Ga2TeSe4 (I4/m, #87) by r²SCAN+rVV10 → me* 0.28 m_e
PtAuSn6 (C2/m, #12) by r²SCAN → shortest Pt–Sn bond length 2.66 angstrom, shortest Au–Sn bond length 2.75 angstrom
Sr2Cu2Ga3 (C2/m, #12) by r²SCAN → ħω_p (intraband, unscreened) 3.96 eV, minimum unscreened ħω_p over polarizations 1.98 eV, lowest plasmon energy 11.61 eV, −Re(ε)/Im(ε) at a wavelength of 633 nm 0.46, solar absorptance αs (opaque) 41 %, visible light transmittance of a 10 nm film 39 %
KLi2SiF8 (P-1, #2) by HSE → calculated Eg^dir 4.41 eV
Ba5Mg4Ag4 (I4/m, #87) by r²SCAN → elastic stiffness constant C11 34.7 GPa, elastic stiffness constant C12 19.4 GPa, elastic stiffness constant C13 20.4 GPa, elastic stiffness constant C33 38.7 GPa, elastic stiffness constant C44 10.4 GPa, elastic stiffness constant C66 12.2 GPa
C8H10MnN12 (P-1, #2) by r²SCAN+rVV10 → effective mass of electrons at an angle of 3° to [111] 1.2 m_e, me* at 6° from a 2.1 m_e, effective mass of electrons at an angle of 24° to [01−1] 11 m_e
La4In5 (P63/mcm, #193) by r²SCAN → plasma frequency ωp 2.37 eV, r.m.s. Fermi speed 2.88 ×10⁵ m/s, ρλ 28.3 ×10⁻¹⁶ Ω m², smallest intraband plasma frequency 2.06 eV, Drude plasma energy (maximum over directions) 2.88 eV, ρλ product along the best axis 20.5 ×10⁻¹⁶ Ω m²
CuHgZnF6 (C2/c, #15) by r²SCAN+U → main component Vzz of the EFG tensor at Cu -24.3 ×10²¹ V/m², EFG asymmetry (Cu) 0.03, Cu quadrupolar coupling constant CQ (absolute value) 129 MHz, highest nuclear quadrupole resonance frequency of copper 64.7 MHz, main component Vzz of the EFG tensor at Zn 1.49 ×10²¹ V/m², EFG asymmetry (Zn) 0.56
LaCo2GaN (Cmcm, #63) by r²SCAN → total magnetic moment per atom 0.00 μB/atom
Pb3Bi2F12 (P1, #1) by r²SCAN → per-atom electron population of the occupied Bi(6p) states 1.0, band center ε_6p − E_VBM of occupied Bi states -3.97 eV, per-atom electron population of the occupied F(2p) states 5.6, band center ε_2p − E_VBM of occupied F states -2.59 eV
FeNF2 (C2/m, #12) by r²SCAN+U+rVV10 → average spin moment ms per Fe site including the moments it induces 4 μB
C7H13InO2 (P-1, #2) by r²SCAN+rVV10 → shortest H–C bond length 1.08 angstrom, shortest C–O bond length 1.26 angstrom, shortest In–C bond length 2.14 angstrom
Cu3Zn2 (C2/m, #12) by r²SCAN → rigidity modulus 43.1 GPa, elastic modulus (E) 117 GPa, Poisson's coefficient ν 0.36, density 8.72 g/cm³, bulk modulus under hydrostatic loading 139 GPa, elastic anisotropy index Aᵁ 5.1
Y2RhIr3Ge4 (P-4m2) by r²SCAN → N_4d(EF) of Y in states/(eV·Y atom) 0.66, N_4d(EF) of Rh in states/(eV·Rh atom) 0.33, N_5d(EF) of Ir in states/(eV·Ir atom) 0.43, N_4s(EF) of Ge in states/(eV·Ge atom) 0.035, N_4p(EF) of Ge in states/(eV·Ge atom) 0.32
CsLiTlSb (R3m, #160) by r²SCAN+rVV10 → band center ε_5s − E_VBM of occupied Sb states -8.61 eV, per-atom electron population of the occupied Sb(5p) states 4.1, band center ε_5p − E_VBM of occupied Sb states -1.64 eV
CsNaN4 (I41/amd, #141) by r²SCAN → N_2p(EF) of N in states/(eV·N atom) 0.43